Relaxed structures from a DFT study of In on Hf's site near the interface of amorphous HfO2 on amorphous InGaZn4O7

They can include metastable forms and reference structures, such as a clean host or a free molecule. Learned potentials proposed many of the starting structures, and made any amorphous part.

A periodic cell (Ga11Hf39In12O157Zn44, charge -1), relaxed in HSE06:
263
Lattice="11 0 0 0 11 0 0 0 26.5684" pbc="T T T"
O 4.404 8.615 0.119
O 10.963 7.116 0.548
O 2.953 6.495 0.661
In 1.471 2.505 0.85
O 6.799 8.968 0.889
O 9.731 9.497 0.87
Zn 0.187 10.774 1.04
Zn 7.35 7.095 1.085
O 6.176 5.54 1.321
Zn 5.909 1.788 1.399
Zn 2.865 8.384 1.396
O 1.31 4.471 1.474
In 8.003 10.514 1.542
O 5.163 10.975 1.506
O 1.861 9.959 1.575
Zn 4.423 6.028 1.945
O 10.875 1.579 2.023
Zn 3.333 0.071 2.179
Zn 10.18 7.92 2.172
O 7.829 1.426 2.287
O 2.629 1.872 2.485
Zn 5.561 9.167 2.453
O 5.409 3.212 2.595
O 8.897 4.112 2.698
Zn 6.917 4.362 2.703
Ga 9.312 2.353 2.763
O 8.442 7.232 2.776
O 4.268 7.827 2.843
Zn 1.491 5.178 3.217
O 3.47 5.447 3.623
O 7.065 9.955 3.559
Zn 0.995 1.85 3.724
In 3.744 3.217 3.735
O 0.122 6.494 3.674
O 10.274 9.159 3.924
O 3.993 10.58 4.03
In 9.044 5.696 4.126
Zn 5.795 0.216 4.392
O 1.74 3.536 4.445
Zn 8.216 8.647 4.39
O 9.969 1.872 4.502
Ga 3.69 7.11 4.527
O 7.086 4.878 4.628
O 2.211 8.337 4.618
Zn 10.142 10.931 4.722
Ga 0.416 7.938 4.782
O 5.016 2.077 5.045
O 1.281 0.302 5.107
Ga 2.742 10.033 5.185
Zn 6.36 3.369 5.503
O 8.275 7.19 5.664
O 5.056 7.4 5.704
Zn 1.026 4.666 5.932
O 10.025 4.948 5.865
Zn 9.559 3.05 6.098
Zn 6.524 6.145 6.093
O 8.912 10.44 6.128
O 2.306 6.046 6.376
O 6.021 10.855 6.383
O 0.062 7.933 6.576
Ga 1.189 1.339 6.663
O 7.766 2.426 6.745
Zn 4.671 1.3 6.772
Zn 5.353 8.992 6.779
O 0.448 2.973 6.936
O 5.356 4.52 6.902
O 3.323 9.54 6.894
Ga 7.686 0.516 6.955
In 9.454 6.567 7.323
O 2.854 1.144 7.423
Zn 10.177 9.564 7.371
Zn 3.696 5.29 7.505
Zn 1.944 7.596 7.608
O 0.141 0.271 7.734
O 7.625 5.539 7.994
In 6.575 3.67 8.436
O 6.336 8.347 8.375
O 5.249 2.024 8.501
Ga 2.665 10.449 8.48
Zn 0.645 3.889 8.73
O 10.674 5.573 8.732
O 7.701 0.262 8.76
O 9.389 8.39 8.754
O 1.472 9.066 8.85
O 2.608 4.138 8.931
O 3.508 6.888 8.876
Zn 3.326 2.349 9.216
Ga 0.256 0.917 9.461
Zn 4.63 8.351 9.509
Zn 5.738 0.545 9.633
In 6.738 6.469 9.624
O 4.194 10.25 9.61
O 2.053 0.761 9.843
O 10.694 2.586 9.818
In 7.699 9.346 9.813
O 5.364 4.898 10.038
In 10.935 8.943 10.299
Zn 8.261 1.355 10.442
O 7.37 3.124 10.401
O 10.12 10.874 10.397
In 3.317 5.507 10.471
Ga 10.271 5.927 10.464
O 8.428 6.118 10.879
O 6.078 7.997 10.878
O 4.088 2.086 11.038
O 0.512 7.128 11.069
O 6.908 10.989 11.097
Zn 5.576 3.349 11.375
O 8.936 8.864 11.486
In 3.327 10.98 11.546
Zn 8.425 4.269 11.636
O 10.425 4.556 11.704
Zn 10.758 2.627 11.781
O 1.586 9.809 11.929
O 3.707 6.956 12.019
O 2.314 4.608 12.092
Zn 2.046 7.962 12.175
O 9.075 1.6 12.303
Zn 9.411 10.617 12.253
Zn 2.756 2.668 12.402
Zn 8.297 7.393 12.557
Ga 5.155 7.957 12.603
O 4.716 9.75 12.584
O 1.027 1.832 12.956
Zn 6.366 10.799 12.95
Zn 0.541 5.457 13.08
O 5.136 4.021 13.167
O 6.543 7.022 13.42
O 3.723 0.944 13.45
O 8.171 4.096 13.549
Zn 3.466 5.08 13.662
Zn 1.038 10.854 13.694
O 6.536 1.631 13.783
O 1.395 7.116 13.78
Ga 8.269 2.273 13.886
O 9.559 6.647 13.871
O 10.197 9.963 13.88
Zn 6.483 5.081 13.984
Zn 10.739 8.114 14.348
O 7.185 9.591 14.256
O 2.946 3.188 14.402
O 10.921 4.252 14.617
Zn 4.068 10.267 14.621
Hf 4.803 2.238 14.694
O 4.507 8.186 14.683
O 2.184 9.709 14.884
Hf 1.123 2.677 14.98
O 9.32 1.523 15.188
Hf 9.271 5.24 15.342
Hf 2.576 7.707 15.436
Hf 8.733 10.329 15.382
O 3.097 5.751 15.456
Hf 6.508 7.844 15.525
O 0.976 0.835 15.565
O 7.272 5.888 15.607
O 4.744 0.697 16.015
O 5.1 3.776 16.04
O 8.466 8.343 16.103
O 8.19 3.739 16.214
O 0.641 7.939 16.159
O 7.508 0.486 16.509
O 10.241 9.987 16.622
O 1.809 3.309 16.791
O 5.856 9.135 16.947
Hf 1.3 10.271 16.861
O 5.412 6.608 17.005
O 9.813 6.017 17.105
Hf 3.369 4.63 17.154
O 2.903 8.778 17.184
Hf 8.707 2.056 17.251
Hf 6.6 4.733 17.381
Hf 10.091 8.021 17.471
Hf 5.83 0.109 17.689
O 1.929 0.707 18.041
O 10.243 3.51 18.07
Hf 4.508 7.984 18.178
O 10.167 1.029 18.28
O 7.27 2.934 18.347
O 2.962 6.243 18.306
Hf 0.905 2.307 18.506
O 4.891 4.307 18.493
O 0.32 9.373 18.635
O 7.7 5.848 18.743
O 7.543 0.366 18.945
O 8.733 8.679 18.904
O 4.825 9.86 18.957
O 5.13 1.561 19.154
O 2.335 3.811 19.167
Hf 9.569 5.104 19.19
O 0.258 6.809 19.287
Hf 9.362 10.61 19.561
O 5.626 7.399 19.836
Hf 4.196 3.213 20.079
Hf 1.853 5.682 20.065
Hf 7.199 1.995 20.323
Hf 7.658 7.667 20.274
O 8.654 3.651 20.408
Hf 1.073 8.789 20.369
O 0.632 2.004 20.507
O 2.332 10.32 20.499
O 2.734 7.567 20.629
In 4.343 10.969 20.581
O 10.957 4.667 20.733
O 8.989 1.128 20.836
O 8.992 6.402 20.93
O 10.857 10.338 21.047
O 5.898 3.43 21.111
O 3.3 1.725 21.186
O 3.551 4.985 21.171
O 8.353 9.514 21.271
O 6.221 0.52 21.421
Hf 10.02 2.729 21.565
Hf 4.693 7.415 21.672
Hf 1.608 0.712 21.807
O 4.699 9.399 21.993
O 6.732 7.971 22.144
O 10.95 7.987 22.064
O 1.392 5.946 22.316
Hf 10.232 5.88 22.449
O 7.849 2.527 22.676
O 5.738 5.893 22.668
Hf 6.59 10.036 22.683
Hf 9.872 9.853 22.827
O 10.868 1.162 22.933
O 1.756 3.306 23.018
Hf 6.548 4.076 22.963
O 1.661 9.723 22.976
Hf 2.989 4.725 23.131
O 10.305 3.935 23.196
O 8.278 5.482 23.428
O 3.538 7.196 23.353
Hf 1.529 7.717 23.444
O 4.634 3.499 23.644
O 8.284 10.868 23.564
O 2.37 1.007 23.767
O 8.842 8.258 23.784
Hf 7.113 7.075 24.083
O 5.729 0.599 24.239
Hf 0.557 2.472 24.478
O 10.977 6.715 24.482
O 6.066 8.879 24.501
Hf 7.763 1.506 24.627
O 10.806 9.643 24.707
Hf 4.061 1.89 24.838
Zn 9.143 4.129 24.882
O 2.481 5.646 24.901
O 7.188 3.576 24.965
Hf 1.851 10.439 24.956
O 9.548 2.092 25.093
O 5.605 6.128 25.27
O 2.175 8.423 25.255
Hf 3.907 7.155 25.46
O 2.398 2.876 25.618
Hf 9.862 8.086 25.626
O 3.665 0.019 25.74
O 10.988 4.098 25.748
O 8.209 6.983 25.902
O 0.826 0.855 26.044
Hf 5.564 10.184 26.032
Zn 5.909 4.401 26.245
O 7.278 0.398 26.309
O 5.105 2.609 26.371
Hf 1.093 5.629 26.401

A periodic cell (Ga11Hf40In11O157Zn44), relaxed in r2SCAN:
263
Lattice="11 0 0 0 11 0 0 0 26.5684" pbc="T T T"
O 4.382 8.65 0.108
O 0 7.177 0.493
O 2.943 6.542 0.631
O 9.728 9.519 0.742
In 1.398 2.558 0.894
O 6.789 8.964 0.879
Zn 7.372 7.101 1.079
O 1.91 10.036 1.12
Zn 0.055 10.841 1.196
O 6.173 5.57 1.275
Zn 5.901 1.812 1.4
O 1.292 4.53 1.461
Zn 2.92 8.399 1.487
O 5.217 10.977 1.522
In 7.992 10.506 1.584
Zn 4.421 6.014 1.954
Zn 3.37 0.114 2.123
O 10.824 1.592 2.083
Zn 10.162 7.889 2.139
O 7.779 1.448 2.279
O 2.588 1.849 2.473
O 5.333 3.283 2.475
Zn 5.58 9.112 2.521
O 8.869 4.139 2.649
Zn 6.883 4.376 2.687
O 8.424 7.265 2.741
Ga 9.245 2.379 2.827
O 4.243 7.809 2.853
Zn 1.456 5.201 3.231
O 3.445 5.425 3.573
O 0.087 6.532 3.599
O 7.058 9.957 3.561
In 3.731 3.222 3.736
Zn 0.964 1.862 3.773
O 10.281 9.209 3.816
O 3.965 10.578 3.957
In 9.024 5.718 4.11
Zn 5.778 0.241 4.357
O 1.703 3.553 4.419
O 9.922 1.889 4.54
O 2.181 8.363 4.484
Zn 8.223 8.725 4.493
O 7.066 4.883 4.596
Ga 3.596 7.02 4.62
Ga 0.392 7.975 4.723
Zn 10.141 10.947 4.713
O 5.04 2.062 4.99
O 1.25 0.29 5.089
Ga 2.731 10.024 5.147
Zn 6.384 3.358 5.488
O 8.286 7.193 5.648
O 5.069 7.382 5.659
O 10.061 4.966 5.844
Zn 1.054 4.69 5.923
Zn 9.561 3.081 6.136
Zn 6.527 6.136 6.098
O 8.884 10.338 6.064
O 2.414 6.105 6.211
O 6.003 10.842 6.355
O 0.104 7.936 6.534
Ga 1.175 1.338 6.657
Zn 4.68 1.326 6.749
O 7.772 2.4 6.732
Zn 5.381 8.973 6.704
O 3.287 9.447 6.849
Ga 7.697 0.48 6.904
O 0.465 2.995 6.934
O 5.356 4.485 6.876
In 9.483 6.553 7.316
Zn 10.215 9.556 7.341
O 2.857 1.092 7.378
Zn 3.708 5.271 7.464
Zn 2.008 7.661 7.512
O 0.062 0.31 7.717
O 7.654 5.498 7.942
O 6.363 8.305 8.306
In 6.612 3.611 8.405
Ga 2.691 10.429 8.442
O 5.224 1.994 8.515
O 7.725 0.241 8.728
Zn 0.639 3.851 8.736
O 9.418 8.372 8.724
O 10.673 5.53 8.764
O 3.472 6.862 8.831
O 1.468 9.071 8.822
O 2.606 4.116 8.867
Zn 3.322 2.334 9.21
Zn 4.647 8.309 9.365
Ga 0.259 0.894 9.464
Zn 5.806 0.482 9.552
In 6.754 6.399 9.588
O 4.238 10.215 9.558
O 2.07 0.737 9.821
In 7.713 9.299 9.758
O 10.746 2.567 9.916
O 5.341 4.864 10.052
In 10.93 8.88 10.261
Zn 8.297 1.351 10.414
O 7.381 3.093 10.442
In 3.279 5.453 10.427
O 10.134 10.838 10.417
Ga 10.286 5.845 10.507
O 6.062 7.966 10.815
O 8.428 6.065 10.922
O 4.019 2.11 11.082
O 0.538 7.071 11.097
O 6.947 10.971 11.1
Zn 5.565 3.322 11.345
O 8.917 8.806 11.496
In 3.403 10.98 11.473
Zn 8.418 4.215 11.685
O 10.424 4.513 11.817
Zn 10.817 2.581 11.873
O 1.665 9.772 11.912
O 2.275 4.548 12.139
O 3.721 6.835 12.135
Zn 2.077 7.905 12.11
Zn 9.309 10.583 12.204
O 9.113 1.584 12.34
Zn 2.741 2.631 12.517
Zn 8.265 7.327 12.545
Ga 5.186 7.935 12.47
O 4.711 9.712 12.59
Zn 6.368 10.776 12.93
Zn 0.623 5.434 13.099
O 0.993 1.754 13.235
O 5.155 3.965 13.19
O 3.782 0.955 13.474
Zn 3.559 5.171 13.531
O 6.471 7.019 13.464
Zn 1.023 10.757 13.504
O 8.205 4.098 13.648
O 1.353 7.206 13.783
O 6.608 1.578 13.863
Ga 8.332 2.259 13.91
O 9.512 6.663 13.925
O 10.178 9.995 13.858
Zn 6.474 5.055 14.051
Zn 10.689 8.142 14.302
O 7.115 9.581 14.305
O 2.955 3.177 14.55
Zn 4.028 10.319 14.623
Hf 4.861 2.244 14.695
O 0.013 4.286 14.741
O 4.437 8.35 14.84
O 2.048 9.945 15
Hf 1.145 2.695 15.163
O 9.411 1.545 15.251
O 3.145 5.863 15.323
Hf 8.706 10.353 15.335
Hf 9.288 5.24 15.357
Hf 2.542 7.783 15.393
Hf 6.451 7.862 15.536
O 7.273 5.922 15.671
O 5.22 3.822 15.996
O 4.737 0.736 16.09
O 8.427 8.386 16.106
O 0.608 8.032 16.18
O 8.242 3.761 16.314
O 7.504 0.496 16.506
O 1.11 1.198 16.549
O 10.214 10.056 16.592
O 1.885 3.543 16.921
Hf 3.5 4.741 16.979
O 5.285 6.539 17.028
Hf 1.229 10.189 16.967
O 5.864 9.083 17.061
O 9.826 6.038 17.15
O 2.835 8.776 17.232
Hf 8.703 2.023 17.285
Hf 6.627 4.718 17.418
Hf 9.988 8.051 17.427
Hf 5.834 0.048 17.672
O 10.32 3.511 18.132
Hf 4.392 7.902 18.249
O 2.927 6.176 18.269
O 10.138 1.03 18.356
O 7.24 2.902 18.379
Hf 0.902 2.308 18.453
O 4.862 4.242 18.487
O 2.055 0.324 18.674
O 0.207 9.364 18.653
O 7.692 5.847 18.767
O 8.672 8.671 18.894
O 7.502 0.365 18.966
O 4.717 9.872 18.995
O 5.059 1.489 19.221
Hf 9.576 5.128 19.222
O 2.262 3.699 19.389
O 0.301 6.856 19.403
Hf 9.33 10.594 19.573
O 5.637 7.391 19.821
O 2.226 10.576 19.94
Hf 4.164 3.219 20.08
Hf 1.879 5.636 20.053
Hf 7.64 7.661 20.293
Hf 7.213 2.024 20.356
O 8.661 3.648 20.385
O 2.84 7.627 20.402
Hf 1.024 8.682 20.367
O 0.625 1.954 20.495
Hf 4.4 10.989 20.578
O 10.965 4.667 20.747
O 8.968 1.114 20.876
O 8.987 6.391 20.932
O 10.847 10.35 21.008
O 5.87 3.429 21.112
O 3.601 5.065 21.167
O 3.325 1.586 21.27
O 8.32 9.518 21.262
O 6.174 0.509 21.408
Hf 10.05 2.733 21.54
Hf 4.68 7.37 21.652
Hf 1.537 0.655 21.857
O 4.691 9.451 21.869
O 10.851 8.004 22.025
O 6.694 7.996 22.157
O 1.906 9.569 22.201
O 1.426 6.037 22.281
Hf 10.257 5.889 22.458
O 7.806 2.541 22.643
O 5.753 5.9 22.622
Hf 9.8 9.915 22.767
Hf 6.555 10.043 22.752
O 10.831 1.156 22.908
O 1.829 3.222 23.043
Hf 6.544 4.098 22.97
Hf 2.972 4.745 23.134
O 10.34 3.925 23.182
O 3.52 7.241 23.311
O 8.312 5.526 23.422
Hf 1.506 7.901 23.368
O 8.252 10.935 23.541
O 4.633 3.533 23.627
O 8.791 8.386 23.814
O 2.225 0.749 23.885
Hf 7.122 7.089 24.098
O 5.7 0.559 24.187
O 10.987 6.745 24.426
O 0.082 9.547 24.422
Hf 0.536 2.416 24.505
O 6.021 8.877 24.497
Hf 7.713 1.549 24.654
Hf 4.031 1.914 24.806
Zn 9.173 4.162 24.878
O 2.542 5.601 24.914
O 7.213 3.631 24.952
O 9.52 2.102 25.054
O 5.624 6.143 25.231
O 2.256 8.487 25.153
Hf 3.92 7.177 25.441
Hf 1.915 10.463 25.482
O 2.385 2.795 25.632
Hf 9.891 8.133 25.58
O 0.015 4.093 25.724
O 3.745 0.142 25.876
O 8.265 7.002 25.881
O 0.667 0.918 26.137
Hf 5.595 10.19 26.073
O 7.309 0.388 26.289
O 5.173 2.584 26.269
Zn 5.922 4.412 26.261
Hf 1.112 5.661 26.385
